First-principles data

According to RPBE, a single Co adatom on two layers of pseudomorphic Nb on Mo(110) (remark: the same calculation in r2SCAN+rVV10 missed its lab check on metal adatoms; functionals disagree on its spin; the added element's arrangement is assumed) has an adsorption energy from the free atom (negative if bound) of -3.760 eV. At the DFT (PBEsol) level, a single Na adatom on monolayer h-BN (remark: the same calculation in r2SCAN+rVV10 missed its lab check on metal adatoms) shows an adsorption energy from the free atom (negative if bound) of -0.054 eV. At the r2SCAN+rVV10 level, the Mo monomer on Al(111) with a quarter of the first-layer atoms replaced by W (remark: this method missed its lab check on metal adatoms; the adatom is partly embedded, or the surface buckles under it; the added element's arrangement is assumed) shows an adsorption energy from the free atom (negative if bound) of -3.752 eV. At the DFT (PBEsol) level, a single Ag atom adsorbed on Au(100) (remark: the same calculation in r2SCAN+rVV10 missed its lab check on metal adatoms) shows an adsorption energy from the free atom (negative if bound) of -2.836 eV. At the DFT (PBEsol) level, one Ni adatom on unpassivated Si(100) with buckled Si–Si dimers in a p(2×2) arrangement (remark: the same calculation in r2SCAN+rVV10 missed its lab check on metal adatoms; the adatom is metastable, as it's lower once it enters or rearranges the surface; it lies within the top layers, so is no ordinary adatom) shows an adsorption energy from the free atom (negative if bound) of -5.041 eV. At the DFT (PBEsol) level, a single Re adatom on monolayer 1T-HfS2 (remark: the same calculation in r2SCAN+rVV10 missed its lab check on metal adatoms) shows an adsorption energy from the free atom (negative if bound) of -5.166 eV. At the DFT (PBEsol) level, a single Co adatom on Cu(100) under 3% of biaxial compression (remark: the same calculation in r2SCAN+rVV10 missed its lab check on metal adatoms) shows an adsorption energy from the free atom (negative if bound) of -3.676 eV. According to r2SCAN+rVV10, a single B adatom on Rh(110) (remark: not checked against measurements; the slab's magnetism may be an artefact) has an adsorption energy from the free atom (negative if bound) of -7.080 eV. At the RPBE level, a single adsorbed copper atom on (111)-oriented platinum strained 1.5% in biaxial tension (remark: the same calculation in r2SCAN+rVV10 missed its lab check on metal adatoms; the program warned about an electronic state) shows an adsorption energy from the free atom (negative if bound) of -2.852 eV. According to HSE06+D3(BJ)//r2SCAN+rVV10, a single Ru adatom on a MoTe2 monolayer (remark: the same calculation in r2SCAN+rVV10 missed its lab check on metal adatoms; the adatom is metastable, as it's lower once it enters or rearranges the surface) has an adsorption energy from the free atom (negative if bound) of -2.664 eV. According to RPBE, a single Hf atom adsorbed on Ag(100) (remark: the same calculation in r2SCAN+rVV10 missed its lab check on metal adatoms) has an adsorption energy from the free atom (negative if bound) of -2.835 eV. According to RPBE, a single Co atom adsorbed on a pseudomorphic Ti bilayer on Ta(110) (remark: the same calculation in r2SCAN+rVV10 missed its lab check on metal adatoms; functionals disagree on its spin; the added element's arrangement is assumed) has an adsorption energy from the free atom (negative if bound) of -4.210 eV. At the rev-vdW-DF2 level, a single Y adatom on a WSe2 monolayer (remark: the same calculation in r2SCAN+rVV10 missed its lab check on metal adatoms; a closer site of lower spin may have been missed) shows an adsorption energy from the free atom (negative if bound) of -1.613 eV. At the DFT (PBEsol) level, a single Ni adatom on Ru(0001) under 3% of biaxial tension (remark: the same calculation in r2SCAN+rVV10 missed its lab check on metal adatoms) shows an adsorption energy from the free atom (negative if bound) of -4.905 eV.